{"compound": "one excess Ti atom in hydrogenated a-SiCN at 21 at.% H", "system": "mean over cells' lowest sites", "method": "r2SCAN", "remark": "not checked against measurements; the glass is a bond-switching model; the guest binds to a flaw of the glass in some cells; inside a band", "transition level ε(2+/4+) measured from the VBM [eV]": -0.66}
{"compound": "zinc oxide", "space_group": "#186", "system": "Al on Zn's site at the threading edge (a-type) dislocation, Burgers vector 1/3⟨11-20⟩, line along [0001], glide plane (1-100), core structure: 8 ring, one defect per 10.4 Å of line", "method": "HSE06 on r²SCAN geometries", "remark": "the same calculation in r2SCAN missed its lab check in Si", "binding energy to the dislocation in charge state +1 (positive = attractive) [eV]": 0.44}
{"compound": "NH2/NH-terminated β-Si3N4(0001) (6.0 NH2 nm⁻², 6.0 NH nm⁻²)", "system": "band of the N-H stretch of weakly hydrogen-bonded NH bonded to two Si (one mode per cell) at the reacting site after the step N-HfCl3* + N2H4 → N-HfCl2(NHNH2)* + HCl (earlier: HfCl4 binds at N-H and loses Cl as HCl), 1.5 nm² cell", "method": "rev-vdW-DF2", "remark": "the product may have lower forms", "average length of the stretching bonds [Å]": 1.029}
{"compound": "β-Ga2O3 (space group C2/m) doped with 1.6×10²¹ cm⁻³ Bi (4.17% substitution on the Ga sublattice)", "system": "periodic array of neutral dopants, site beside 6 O, at the undoped r2SCAN lattice, site symmetry m, no spin-orbit coupling", "method": "TASK on r²SCAN geometries", "remark": "not checked against measurements; the conduction band edge is ill-defined", "conduction band edge shift ΔEc on doping (lowest split level) [eV]": -2.800, "spectral weight (split conduction band edge, lowest level) [%]": 19, "ΔEC on doping, 2nd-lowest sublevel of the split edge [eV]": 0.328, "Bloch spectral weight of the next-to-lowest level of the split CB edge [%]": 79}
{"compound": "monoclinic HfO2", "space_group": "P21/c", "system": "Al on Hf's site next to Y on Hf's site, charge -1, spin 1/2, about C1 symmetry, nucleus: O with 3 Hf at 2.04 to 2.13 Å, 4.9 Å from the atom with the most spin", "method": "DD-PBE0 on HSE06 geometries", "remark": "this charge is never the stable one; the sign means little, as η is near 1", "oxygen-17 quadrupole coupling constant (QCC) [MHz]": -0.64}
{"compound": "gas-phase dissociative ionization e⁻ + WO2(NMe2)2 → WO2(NMe2) + NMe2⁺ (rearranged) + 2 e⁻", "method": "r²SCAN-D4//ωB97X-D3(BJ)", "remark": "not checked against measurements", "thermochemical threshold at 0 K [eV]": 9.70}
{"compound": "4H-silicon carbide", "system": "pair made of aluminum substituting for silicon and oxygen substituting for carbon, 4H polytype, charge +1, on the Si site with 4 C at 1.88 to 1.89 Å and the C site with 4 Si at 1.88 to 1.90 Å, atom: O with 3 Si at 1.95 to 1.97 Å and 1 Al at 2.07 Å, part of the defect", "method": "r2SCAN", "O Bader charge q (ground state) [e]": -1.70}
{"compound": "bare NiAl(110)", "system": "ordered monolayer of the carboxylic acid C8H8O2 (R-COOH → RCOO* + ½ H2, R = benzyl), 4.33 molecules per nm², 2 per cell", "method": "rev-vdW-DF2", "remark": "not checked against measurements", "reaction energy per molecule relative to the uncoated surface and gas-phase molecules (negative = favorable) [eV]": -1.88, "energy change per unit area on reaction of the gas with the uncoated surface (negative if energy is released) [eV/nm²]": -8.1, "WF of the uncoated surface [eV]": 4.89}
{"compound": "aqueous Si-N bond scission in Si(SiH3)3-NHSiH3, a silicon-rich nitride cluster, by HF", "system": "3 further explicit waters, etchant at 1 mol/L, associative path", "method": "LC-ωPBE-D3(BJ)/SMD//B3LYP-D4", "remark": "this method missed its lab check; ωB97M-V's Si-N barriers are far below those from measured etch rates", "activation free energy at 25 °C (largest rise from the reactants or any earlier minimum) [kJ mol⁻¹]": 58.4, "log10 of the Eyring rate constant per bond (s⁻¹) at 25 °C and 1 M etchant": 2.6}
{"compound": "H3PO4 etching of the Si–O bond of Si(CH3)2–O in the cyclic cluster Si(CH3)2O(SiH2O) modelling a low-k organosilicate, in aqueous solution", "system": "3 further explicit waters, etchant at 1 mol/L, associative path", "method": "ωB97M-V/C-PCM//B3LYP-D4", "remark": "this method missed its lab check", "activation free energy at 25 °C (largest rise from the reactants or any earlier minimum) [kJ mol⁻¹]": 56.2, "log10 of the Eyring rate constant per bond (s⁻¹) at 25 °C and 1 M etchant": 2.9}
{"compound": "BaF2(111)", "system": "reaction Ba(py)* + pyridine(g) → Ba(py)2* (py = pyridine) at a top Ba atom (originally bonded to 7 F), 1.48 nm² cell", "method": "r²SCAN+rVV10", "remark": "not checked against measurements; a state may be metastable", "reaction energy for uptake of the ligand [eV]": -0.52}
{"compound": "3-atom indium cluster supported on monolayer HfS2 in the 1T phase", "system": "lowest form found, unreacted with the surface", "method": "rev-vdW-DF2", "remark": "the same calculation in r2SCAN+rVV10 missed its lab check; a cluster fell apart in this method", "energy gain per atom on clustering of isolated adatoms (positive if clustering is favorable) [eV]": -0.15, "energy released per atom on forming the adsorbed cluster from free gas-phase atoms (positive if exothermic) [eV]": 2.19}
{"compound": "the reaction CH2C(O)CHCCH* → CH2C(O)CHCC* + H* on Al/Ru-terminated RuAl(110)", "method": "rev-vdW-DF2", "dTS(C-H), breaking bond [Å]": 1.54, "abs(ν_imag) at the TS, rigid slab [cm^-1]": 860, "net charge on the adsorbate at the saddle point (Bader partitioning) [e]": -1.94, "zero-point vibrational energy correction to the forward reaction barrier [eV]": -0.13}
{"compound": "surface reaction RhCl(PF3)2(ads) + B(ads) → Rh(PF3)2(ads) + BCl(ads) on Rh(111) bearing 23.5 preadsorbed B per nm²", "system": "1.57 nm² cell", "method": "optB88-vdW//rev-vdW-DF2", "remark": "the same calculation in rev-vdW-DF2 missed its lab check on clean surfaces' barriers; the surface itself rearranges; a bond is so stretched that an adsorbate may be little more than its pieces; the layer rearranges into a higher form than its reference, and a lower one may exist; it may split as it lands; the layer has a lower arrangement that the search missed; the barrier may be far too high, as the path may not begin at the reactant's lowest pose; the search may have missed a lower arrangement of the layer", "activation energy Ea (reference: reactants adsorbed separately) [eV]": 1.44}
{"compound": "InGaZnO4 with an amorphous structure", "system": "Zn atom (neighbours O at 1.97, 1.97, 1.99 and 1.99 Å; nearest metal Zn at 2.84 Å; 4.66 Å from the defect) at an O vacancy holding one H (charge 0; as H on metal; the missing O was bonded to 1 In, 1 Ga and 2 Zn; nearest metals Ga at 2.0 Å, Zn at 2.2 Å, In at 2.3 Å, Zn at 2.4 Å and In at 3.5 Å)", "method": "LAK on r²SCAN geometries", "remark": "not checked against measurements; a learned potential made the glass; it may ionize in a larger cell; the isotropic part lacks core polarization; this form is never the stable one in HSE06", "Fermi contact term a_iso for ⁶⁷Zn [MHz]": 25.2, "principal ⁶⁷Zn hyperfine coupling constant of smallest magnitude [MHz]": 24.4, "principal ⁶⁷Zn hyperfine coupling constant of intermediate magnitude [MHz]": 24.5, "⁶⁷Zn HFC tensor principal value of greatest magnitude [MHz]": 26.7}
{"compound": "amorphous Ga-Zn oxide (Ga:Zn = 5:1)", "system": "O atom (neighbours Ga at 1.84 Å (which has 4 O), Ga at 1.92 Å (4 O), Ga at 1.93 Å (4 O); 2.0 Å from the defect) at an O vacancy holding one H (charge +1; as H on metal; the missing O was bonded to 3 Ga; nearest metals Ga at 1.9 Å, Ga at 2.0 Å, Ga at 2.3 Å, Ga at 3.4 Å and Ga at 3.4 Å)", "method": "HSE06 on r²SCAN geometries", "remark": "such values missed their lab check; a learned potential made the glass", "¹⁷O quadrupole coupling C_Q (eQV_zz/h) [MHz]": 6.75, "asymmetry parameter of the nuclear quadrupole interaction": 0.41}
{"compound": "Si3H8(ads) → SiH3SiH2(ads) + SiH3(ads) on Si-terminated WSi2(112) (tetragonal phase) precovered with 14.5×10¹⁴ Si atoms/cm²", "system": "1.24 nm² cell", "method": "harmonic transition-state theory on rev-vdW-DF2", "remark": "this method missed its lab check on clean surfaces' barriers; an adsorbed state may be short-lived; the surface itself rearranges; the layer rearranges into a lower form than its reference; the search may have missed a lower arrangement of the layer", "log10 of the reverse rate coefficient in s⁻¹ per surface site at 300 °C, for unit coverages of the reacting species": -8.8}
{"compound": "β-gallium oxide", "system": "rhodium substituting for gallium, charge +1, spin 1/2, on the Ga site with 6 O at a mean 2.00 Å, about Cs symmetry, nucleus: Ga with 6 O at 1.92 to 2.10 Å, 3.08 Å from the atom with the most spin, mean of 2 alike", "method": "r²SCAN on HSE06 geometries", "⁶⁹Ga quadrupolar coupling constant CQ [MHz]": 12.1, "spin density integrated over the atom's Voronoi cell [electrons]": -0.001}
{"compound": "adsorbate-free W (110) facet", "system": "C atom (in CH3; bonded to 3 H, and to 3 W of the surface) of the adsorbed product of the step GaMe3 → GaMe2* + Me*, coverage 0.88 per nm²", "method": "r²SCAN+rVV10", "remark": "the product may have lower forms", "smallest bond length d(C–H) [Å]": 1.11, "distance from C to its farthest bonded H neighbor [Å]": 1.12, "shortest C–W bond length to the surface [Å]": 2.27, "longest C–W(surf) bond length [Å]": 2.42, "height above the topmost non-hydrogen atom of the adsorbate-free surface [Å]": 1.7}
{"compound": "amorphous In-Ga-Zn oxide (In:Ga:Zn = 1:3:2)", "system": "O atom (bonded to 1 In, 1 Ga and 2 Zn; 2.92 Å from the defect) at interstitial H (charge -1; as a hydroxyl; nearest metals Ga at 2.4 Å, Zn at 2.4 Å, In at 2.7 Å, Ga at 3.0 Å and Ga at 3.0 Å)", "method": "LAK on r²SCAN geometries", "remark": "such values missed their lab check; a learned potential made the glass; metals trap two of the electrons, and in HSE06 such forms are almost never as stable as charge +1", "¹⁷O quadrupole coupling C_Q (eQV_zz/h) [MHz]": -2.23}
{"compound": "gallium phosphide", "system": "pair made of oxygen substituting for phosphorus and tellurium substituting for phosphorus, charge +1, spin 1/2, about C1 symmetry, nucleus: Ga with 1 O at 1.95 Å, 2 P at 2.34 to 2.37 Å and 1 Te at 2.67 Å, 3.76 Å from the atom with the most spin", "method": "DD-PBE0 on HSE06 geometries", "remark": "this charge is never the stable one; the isotropic part lacks core polarization", "A_iso(⁶⁹Ga) [MHz]": 141, "b(⁶⁹Ga) (axial hf term, A∥ = a + 2b) [MHz]": 5.30}
{"compound": "Si(100)-(2×1) surface with every surface dimer terminated by one F per atom", "system": "etch step (*Si)SiF3 + Br(g) → *Si• + SiBrF3(g) (Br• breaking the last Si-Si back bond; once the site has reacted with 2 F2), 1.18 nm² cell", "method": "HSE06-D3(BJ)//r²SCAN+rVV10 with a ωB97M-V cluster correction", "remark": "not checked against measurements; without the halogen atom's spin-orbit coupling", "adsorption energy of the reactant in the initial state, negative when bound [eV]": -0.16, "energy of the separated products relative to the separated reactants [eV]": -1.61}
{"compound": "a-InZnO (In:Zn = 1:3)", "system": "Zn atom (bonded to 4 O; 3.89 Å from the defect) at interstitial H (charge -1; as a hydroxyl; nearest metals Zn at 2.4 Å, Zn at 2.4 Å, Zn at 2.7 Å, Zn at 2.8 Å and Zn at 2.9 Å)", "method": "LAK on r²SCAN geometries", "remark": "such values missed their lab check; a learned potential made the glass; it may ionize in a larger cell; metals trap two of the electrons, and in HSE06 such forms are almost never as stable as charge +1; includes a lasting rearrangement of the glass", "⁶⁷Zn quadrupolar coupling constant C_Q [MHz]": 23.4}
{"compound": "reaction TaH2(NH2)Cp2* → TaH2Cp2* + NH2* on N-terminated ε-TaN(10-11)", "method": "RPBE//rev-vdW-DF2", "remark": "this method puts whole depositions too far uphill; an adsorbate's ring lies on the surface, and has nearly left its metal", "surface reaction energy ΔE, each adsorbate in its own cell [eV]": -0.98}
{"compound": "yttrium aluminum garnet (YAG)", "system": "rhenium substituting for aluminum, on the 16a site with 6 O neighbours at a mean 1.92 Å", "method": "r2SCAN", "nearest-neighbour Re–O distance, charge state +1 [Å]": 2.03, "Re displacement from the ideal lattice site, charge state +1 [Å]": 0.00, "nearest-neighbour Re–O distance, charge state 0 [Å]": 2.05, "Re displacement from the ideal lattice site, charge state 0 [Å]": 0.00, "nearest-neighbour Re–O distance, charge state -1 [Å]": 2.09, "Re displacement from the ideal lattice site, charge state -1 [Å]": 0.25}
{"compound": "amorphous Al2O3 on amorphous SiO2", "system": "Al atom (bonded to 5 O at 1.74 to 1.90 Å; 2.5 Å from the defect's centre; 4.8 Å into the amorphous Al2O3 from the interface) at an O vacancy (charge +2; 3.7 Å into the amorphous Al2O3 from the interface) in a stack", "method": "PBEsol ΔSCF on HSE06 geometries", "remark": "atoms' shifts narrowly missed their lab check; one small model of the interface; includes a wider rearrangement of the stack; the frozen core made Al's shifts 12% off in test molecules", "aluminum 2p binding energy minus its average over the interior of the amorphous Al2O3 lacking the defect [eV]": 0.87, "ΔE_init(Al 2p) relative to the mean binding energy inside defect-free a-Al2O3 [eV]": 0.95, "final-state shift ΔEFS(Al 2p) vs. the mean line inside a-Al2O3 without the defect [eV]": -0.08}
{"compound": "polar orthorhombic (Pca21) Hf0.25Zr0.75O2 with La on 12.5% of the cation sites and compensating vacancies on 3.12% of the O sites", "system": "stress-free, one quasi-random Zr21Hf7La4O62 cell", "method": "r2SCAN", "remark": "not checked against measurements; the polar phase is strongly distorted", "K_VRH [GPa]": 181, "isotropic aggregate shear modulus, (GV + GR)/2 [GPa]": 80}
{"compound": "a shorted capacitor of wurtzite Zn0.67Mg0.33O (0001) between V-ended VN(111) electrodes", "system": "8 cation planes thick, ordered alloy with zigzag chains of the rarer cation, rock-salt VN strained to fit the film, single domain", "method": "r²SCAN+rVV10", "remark": "not checked against measurements", "mean out-of-plane polar cation–anion displacement δz in the bulk crystal [Å]": 0.61}
{"compound": "boron nitride", "system": "recoiling B atom, hexagonal BN structure, bonded to 3 N, 192-atom cell at 0 K, at r2SCAN+rVV10's lattice, kicked about 3° off [-1010], 3° from pointing at a bonded neighbour, on a line that passes 0.1 Å from the N atom 1.4 Å ahead, one trajectory after a recoil of 39.1 eV", "method": "r2SCAN", "remark": "not checked against measurements", "max. PE over trajectory frames (perfect lattice taken as zero) [eV]": 29.34}
{"compound": "copper dialuminide", "space_group": "#140", "system": "randomly placed Ar atoms on Al sites, 6.2 per 100 lattice sites, or 9% of the Al sites", "method": "PBEsol", "remark": "the lattice partly rebuilt itself on relaxing; a cell changed shape, which a film might not allow; not fully relaxed", "minimum Ar–Ar nearest-neighbor distance [Å]": 2.68, "closest Ar···Cu contact [Å]": 2.55, "closest Ar···Al contact [Å]": 2.45, "minimum Cu–Cu nearest-neighbor distance [Å]": 2.33, "closest Cu···Al contact [Å]": 2.31, "minimum Al–Al nearest-neighbor distance [Å]": 2.49}
{"compound": "In-Ga-Zn oxide (amorphous, 5:1:3 metal atomic ratio)", "system": "O atom (bonded to 3 In; 3.74 Å from the defect) at interstitial H (charge -1; as a hydroxyl; nearest metals In at 2.3 Å, Zn at 2.5 Å, In at 2.5 Å, In at 2.7 Å and Zn at 3.0 Å)", "method": "r2SCAN", "remark": "such values missed their lab check; a learned potential made the glass; metals trap two of the electrons, and in HSE06 such forms are almost never as stable as charge +1; includes a lasting rearrangement of the glass", "¹⁷O quadrupole coupling C_Q (eQV_zz/h) [MHz]": 5.48, "asymmetry parameter of the nuclear quadrupole interaction": 0.73}
{"compound": "the reaction cyclo[CCHCH2CHCCHCH2CH]* → cyclo[CCCH2CHCCHCH2CH]* + H* on Pt(111)", "method": "rev-vdW-DF2", "remark": "this method missed its lab check", "activation energy from the adsorbed reactant [eV]": 1.02}